Calculated properties

According to DD-PBE0 on HSE06 geometries, a defect pair of aluminum replacing silicon and sulfur replacing oxygen in quartz (silica) in P3221, No. 154 (charge +2, spin 1/2, about C1 symmetry, nucleus: Al with 4 O at 1.66 to 1.92 Å and 1 Si at 2.62 Å, part of the defect, 3.57 Å from the atom with the most spin) (remark: the sign means little, as η is near 1) has an e²qQ/h of ²⁷Al of 19.3 MHz. At the DFT-HSE06 level, a defect pair of hafnium replacing aluminum and an oxygen vacancy defect in θ-alumina (charge 0, spin 1/2, on the Al site with 6 O at a mean 1.93 Å and the O site with 3 Al at a mean 1.79 Å, about Cs symmetry, nucleus: Al with 4 O at 1.74 to 1.80 Å, 5.07 Å from the atom with the most spin, mean of 2 alike) shows an e²qQ/h of ²⁷Al of 5.35 MHz, a η_EFG of 0.47, an atomic spin population (Voronoi partitioning) of 0.004 electrons, a Ns↑ − Ns↓ in the atom's PAW sphere of 0.001 electrons, a site-projected net spin of p character (PAW sphere) of 0.002 electrons and an atomic d spin population ρd (PAW sphere) of 0.001 electrons. At the r2SCAN on HSE06 geometries level, a defect pair of hafnium replacing aluminum and zirconium replacing aluminum in AlN (aluminum nitride) (charge 0, spin 1, about Cs symmetry, nucleus: Al with 4 N at 1.87 to 1.92 Å, 4.67 Å from the atom with the most spin) (remark: the ground state is unsure) shows an e²qQ/h of ²⁷Al of -4.26 MHz and an atomic spin population (Voronoi partitioning) of 0.010 electrons.